DFT results

We ran RPBE//r2SCAN+rVV10 on the reaction BuPO3H2 → O2P(OH)Bu* + H* (by O-H scission; BuPO3H2 = butylphosphonic acid) on clean (001) surface of C54-TiSi₂ (1.57 nm² cell) (remark: not checked against measurements; other bonds change too; the slab has a lower form) and found that its ΔE, separated reactants → adsorbed products is -1.05 eV.
We ran RPBE//rev-vdW-DF2 on the dissociation of Cu(acac)2* into Cu(acac)* and acac* on the Cu(111) surface (acac: acetylacetonate) (remark: this method puts whole depositions too far uphill) and found that its ΔrE for separately adsorbed species is -0.53 eV.
When the reaction SiHI3* → SiI3* + H* on Ni/Si-terminated NiSi(111) is calculated with rev-vdW-DF2 (remark: not checked against measurements), the ΔrE for separately adsorbed species is -1.52 eV.
When the reaction SiH3Cl* → SiH3* + Cl* on Si-terminated tetragonal MoSi2(112) precovered with 12.1 O per nm² (1.24 nm² cell) is calculated with RPBE//rev-vdW-DF2 (remark: not checked against measurements; the surface itself rearranges; the layer has a lower arrangement that the search missed; may include a further rebuilding of the surface), the ΔrE for separately adsorbed species is 0.25 eV.
We ran RPBE//rev-vdW-DF2 on the reaction SiHOH* → OH* + SiH* on Ru(10-11) (remark: not checked against measurements) and found that its ΔrE for separately adsorbed species is 0.15 eV.
We ran rev-vdW-DF2 on the decomposition of surface-bound SiF₃N(CH₃)₂ to surface-bound N(CH₃)₂ and SiF₃ on silicon-terminated NbSi₂(10-12) (remark: not checked against measurements) and found that its ΔrE for separately adsorbed species is -0.73 eV.
When CF₂C(O)O(a) → CFC(O)O(a) + F(a) on the Rh(211) facet is calculated with RPBE//rev-vdW-DF2 (remark: not checked against measurements), the ΔrE for separately adsorbed species is -0.54 eV.
When the surface reaction cyclo[CH(O)CHCHCHCH](ads) → cyclo[CCHCH(O)CHCH](ads) + H(ads) on Mo(321) is calculated with RPBE//rev-vdW-DF2 (remark: not checked against measurements), the ΔrE for separately adsorbed species is 0.21 eV.
We ran r2SCAN+rVV10 on the reaction [C7H18NO2Si]* + Ru(tmm)(CO)3 → [C7H18NO2Si]Ru(tmm)(CO)2* + CO (Ru(tmm)(CO)3 = tricarbonyl(trimethylenemethane)ruthenium) at a full inhibitor layer of (3-aminopropyl)triethoxysilane (bound by APTES + H* → SiC7H18NO2* + C2H6O; 1.4 per nm²), less one molecule per cell, on amorphous SiO2 with 4.1 OH per nm² (1.45 nm² cell) (remark: not checked against measurements; one patch of a glass that a learned potential made; the slab has a lower form) and found that its ΔE, separated reactants → adsorbed products is 0.47 eV and its overall energy change of reaction from isolated reactants to isolated products is 0.72 eV.
When the transfer of one N(CH₃)₂ group from adsorbed Ta(N(CH₃)₂)5 to the Al-terminated Al₃Ta(110) surface to leave adsorbed Ta(N(CH₃)₂)4 is calculated with optB88-vdW//rev-vdW-DF2 (remark: this method puts whole depositions too far uphill), the ΔrE for separately adsorbed species is -1.77 eV.
We ran HSE06-D3(BJ)//r2SCAN+rVV10 on the reaction N-H* + RuO4 → N-RuO3(OH)* on (0001) surface of β-Si₃N₄ bearing 6.0 Si-H bonds and 6.0 NH groups per square nanometer (1.50 nm² cell) (remark: not checked against measurements; its electronic state is in doubt) and found that its ΔE, separated reactants → adsorbed products is 0.99 eV.
We ran RPBE//r2SCAN+rVV10 on the etch step *ReCl + *Cl → ReCl2(g) (the Re is an adatom, and takes Cl from the terrace) on Re(0001) with 3.8 Cl/nm² on the terrace (1.05 nm² cell) (remark: not checked against measurements; the open-shell product is less sure) and found that its reaction energy including product desorption is 4.53 eV, its reaction energy of the product desorption step is 4.41 eV and its E_des of the product from its lowest-energy adsorbed state found is 4.49 eV.
When the reaction CHNC* → CH* + CN* on Ni-terminated δ-Ni₂Si(100) (axes b < a < c) is calculated with RPBE//rev-vdW-DF2 (remark: not checked against measurements), the ΔrE for separately adsorbed species is -0.42 eV.
When the etch step (*Ge)2(*SiH)GeH + F2(g) → (*Ge)2GeHF + *SiHF (F2 breaking the Ge-Si dimer bond) on 2×1-reconstructed Si₀.₅Ge₀.₅(100) surface, one H per dimer atom (1.22 nm² cell) is calculated with r2SCAN+rVV10 (remark: not checked against measurements; one random arrangement of the alloy), the reaction energy with the separated reactants as the zero of energy is -7.13 eV and the best-site reaction energy, ΔEr, with the separated reactants as the zero of energy is -7.21 eV.
We ran rev-vdW-DF2//r2SCAN+rVV10 on the reaction O-H* + O-SiH2Cl* → (O)2SiH2* + HCl (later ligand exchange; following O-H* + SiH2Cl2 → O-SiH2Cl* + HCl; the grafted Si is bonded to one O of the surface) on OH-terminated α-Al₂O₃(0001) with a bridging-OH coverage of 15.3 per nm² (1.37 nm² cell) (remark: not checked against measurements) and found that its ΔE_rxn (separated products) is 0.73 eV, its surface reaction energy excluding product desorption is 0.42 eV and its E_des (product) is 0.31 eV.
When the dissociation of adsorbed CH₃CH(CH₃)NCHCHNC(CH₃)CH₃ into adsorbed CH₃CH(CH₃)NCHCHNC(CH₂)CH₃ and H on the Al/Co-terminated CoAl(110) surface is calculated with rev-vdW-DF2 (remark: not checked against measurements), the ΔrE for separately adsorbed species is -0.70 eV.
When the etch step (*Si)SiBr3 → *SiBr + SiBr2(g) (SiBr2 leaving) on Si(111) with one H on each top Si atom (1.15 nm² cell) is calculated with HSE06-D3(BJ)//r2SCAN+rVV10 (remark: not checked against measurements), the reaction energy excluding product desorption is 1.49 eV.
When CH₂CC(O)CCHCHC(a) → CHCC(O)CCHCHC(a) + H(a) on the Ir(111) facet is calculated with RPBE//rev-vdW-DF2 (remark: not checked against measurements), the ΔrE for separately adsorbed species is -0.11 eV.
We ran r2SCAN+rVV10 on the reaction O-H* + HfCl4 → O-HfCl3* + HCl at a full inhibitor layer of butanethiol (bound by BuSH + OH* → C4H9S* + H2O; 3.3 per nm²) on a-HfO₂ (6.7 OH/nm²) (1.19 nm² cell) (remark: not checked against measurements; one patch of a glass that a learned potential made) and found that its overall energy change of reaction from isolated reactants to isolated products is -0.65 eV.
We ran r2SCAN+rVV10//rev-vdW-DF2 on dissociation of adsorbed SiBr₃N(CH₃)₂ into SiBr₂N(CH₃)₂* and Br* on Si-terminated TaSi₂(10-12) (remark: not checked against measurements) and found that its ΔrE for separately adsorbed species is -1.73 eV.
We ran r2SCAN+rVV10 on the reaction Mo(MeCp)(CO)2(NO) → Mo(MeCp)(CO)(NO)* + CO* (Mo(MeCp)(CO)2(NO) = dicarbonyl(methylcyclopentadienyl)(nitrosyl)molybdenum) on clean W(110) (1.13 nm² cell) (remark: not checked against measurements) and found that its ΔE, separated reactants → adsorbed products is -7.12 eV.
We ran optB88-vdW//rev-vdW-DF2 on the reaction MoO2(NH3)Cl* → MoO2(NH3)* + Cl* on Mo/N-terminated β-Mo2N(001) (remark: this method puts whole depositions too far uphill) and found that its ΔrE for separately adsorbed species is -0.25 eV.